Within SevenNet-0 (machine-learned potential), Co3Pd (Pmm2, No. 25) is found to have a shear modulus (Hill average) of 53.17 GPa, a Young's modulus (Hill average) of 143.4 GPa and a Poisson's ratio (Hill average) of 0.348. A neutral silicon antisite on the germanium site (SiGe) (site 2 of 2) in ordered Ge0.75Si0.25O2 (P2/m, No. 10) (relative to the pure elements, supercell of 48 atoms) was studied in r2SCAN+D3(BJ)-ATM (remark: doubtful: it includes the strain energy of another functional's geometry), where its formation energy equals -3.03 eV. Within DFT-LDA, substitutional zinc on the indium site (ZnIn) in a sheet of ordered In0.5Ga0.5Se (1 in every 9 substituted) (remark: doubtful) is found to have a work function of 5.89 eV. Within PBE+U, CoCuFe4O8 (F-43m, No. 216) is found to have a density of states within about 0.4 eV of the Fermi level of 0.269 states/eV per atom, a spin polarisation near the Fermi level of 99.22 % and a largest spin moment on one atom of 4.150 μB. Within DFT-LDA, the (010) facet of ordered Sc0.25Al0.75N (Cm, No. 8) (4.8 Å thick) is found to have an electron affinity of 3.11 eV. Within MACE-MPA-0 (machine-learned potential), YAlScGaN4 (Cm, No. 8) is found to have a volume of 12.1 Å³ per atom. Ba4Pd8P3NSb4 (I4mm, No. 107) was studied in DFT (PBEsol), where its volume equals 22.1 Å³ per atom. Within r2SCAN+D3(BJ), a freestanding sheet of ordered Sb2Se1.5Te1.5 (Pm, No. 6) (2L) is found to have an electron affinity of 4.19 eV. A neutral Mg-on-Zn antisite in Mg3ZnS3O (Amm2) (32-atom cell, from the pure elements) was studied in LAK (remark: doubtful: it includes the strain energy of another functional's geometry), where its formation energy equals -0.99 eV. Measurements on BaTe (cubic, Fm-3m) find an electron affinity of 1.43 eV (298 K). The (110) surface of rock-salt BaTe (Fm-3m) (19.7 Å film) was studied in DFT (PBEsol), where its electron affinity equals 2.79 eV. The (110) facet of PdAu (Pm-3m, No. 221) (13.7 Å thick) was studied in EAM (force field), where its surface energy equals 1.24 J/m². The (100) facet of Li3Cl2I (I4/mmm, No. 139) (7.8 Å thick) was studied in LAK, where its ionization potential equals 5.42 eV. A freestanding sheet of TaPbPCl (P3m1, No. 156) (2L) was studied in PBE+D3(BJ), where its density of states within about 0.2 eV of the Fermi level equals 0.352 states/eV per atom. ScBC (P6_3/mmc, No. 194) was studied in DFT-LDA (remark: doubtful: it includes the strain energy of another functional's geometry), where its formation energy equals -0.76 eV per atom. Within DFT (PBEsol), the (11-20) facet of SnGe4STe4 (R3m, No. 160) (8.4 Å thick) is found to have an electron affinity of 4.07 eV. Within DFT (PBE), the (100) facet of CoPdGe2 (Pmn2_1, No. 31) (6.8 Å thick) (remark: doubtful: it includes the strain energy of another functional's geometry) is found to have a surface energy of 1.39 J/m². Ge4Te3Se (R3m) was studied in DFT (PBEsol), where its hole mass (harmonic mean over directions) equals 0.101 m_e, its shear modulus (Hill average) equals 28.98 GPa, its Young's modulus (Hill average) equals 70.73 GPa, its elastic constant C11 equals 95.96 GPa, its elastic constant C12 equals 21.01 GPa and its elastic constant C13 equals 27.55 GPa. Within DFT (PBEsol), Rb4PdPtCl8 (I4/mmm, No. 139) is found to have an energy of mixing from Rb2PtCl4 and Rb2PdCl4 in the P4/mmm structure of -0.351 meV/atom. The (110) facet of Heusler Ni2MnSn (8.6 Å thick) was studied in DFT (PBE), where its mean distance to the nearest neighbour equals 2.542 Å, its distance between the film's outermost nuclei equals 7.044 Å and its shortest distance between two atoms equals 2.490 Å. As measured, undoped TiO2 (anatase, I41/amd) has a band gap of 3.2 eV (bulk value). Within r2SCAN meta-GGA, Ga substituting for Ti in TiO2 (Fd-3m) (1 in 8) is found to have a computed widest gap near the Fermi level of 3.839 eV and a computed gap between filled and empty levels of 0.000 eV. A neutral missing antimony atom (VSb) (site 1 of 2) in KNaSb2O6 (R3, No. 146) (calculated in a cell of 30 atoms) was studied in HSE06@PBE (remark: doubtful), where its computed widest gap near the Fermi level equals 1.699 eV. W substituting for Sb in Cu3SbSe4 (I-42m) (1 in 4) was studied in DFT (PBEsol), where its density of states within about 0.4 eV of the Fermi level equals 0.343 states/eV per atom. Within optB86b-vdW, a freestanding sheet of In6Ga2Se6TeS (remark: doubtful: it includes the strain energy of another functional's geometry) is found to have a formation energy of -0.41 eV per atom. Within DFT (PBEsol), Cu3Ge (P-6m2, No. 187) is found to have a lattice constant a of 2.688 Å and a lattice constant c of 8.169 Å.